Simulation summary

OH-terminated amorphous SiO2 (4.1 OH/nm²), reaction O-H* + O-Mn(iPr-amd)* → (O)2Mn* + HiPr-amd (later ligand exchange; following O-H* + Mn(iPr-amd)2 → O-Mn(iPr-amd)* + HiPr-amd; the grafted Mn is bonded to one O and one OH of the surface; iPr-amd = N,N'-diisopropylacetamidinato), 1.45 nm² supercell by RPBE//r2SCAN+rVV10 (remark: r2SCAN+rVV10 missed its lab check on barriers; a second program differs on some of this step's energies; one patch of a glass that a learned potential made) => forward reaction barrier, Ea,fwd 0.10 eV, reverse activation barrier measured from the adsorbed final state 0.51 eV, ΔE‡_overall, largest rise from any state to a subsequent one, desorption step included 0.34 eV
Cl-Si(100) surface (2×1, 1 Cl on each dimer atom), etch step (*Si)2(*SiCl)SnCl + Cl2(g) → (*Si)2SnCl2 + *SiCl2 (Cl2 breaking the Sn-Si dimer bond; Sn in place of the reacting Si atom), cell area 1.18 nm² by HSE06-D3(BJ)//r2SCAN+rVV10 (remark: r2SCAN+rVV10 missed its lab check on barriers; a lower path may exist; a spin crossing wasn't calculated; a state is metallic, and so sensitive to the k-mesh; its electronic state is in doubt) => activation barrier relative to the adsorbed reactants 1.29 eV, transition-state energy relative to the separated reactants 1.05 eV, overall energy barrier (largest rise from any state to a later one) 1.29 eV